Calculated properties

PET-MAD, on structures that it relaxed and DFT didn't predicts that the MgTi3Ni4(0001) surface (space group R-3m, No. 166) (remark: on the Ni side of (0001), next to Ni and Ti) has an energy of N2's fragments side by side by a learned potential, which relaxed the structures of -3.73 eV.
PET-MAD, on structures that it relaxed and DFT didn't gives the CrNiP(210) surface (space group Pnma, No. 62) (remark: on (210), next to Cr, Ni and P) an energy of N2's fragments side by side by a learned potential, which relaxed the structures of -0.33 eV.
PET-MAD, on structures that it relaxed and DFT didn't predicts that the (103) surface of ZrNi2Si2 (space group I4/mmm) (remark: on (103), next to Ni, Si and Zr) has an energy of N2's fragments side by side by a learned potential, which relaxed the structures of -1.06 eV.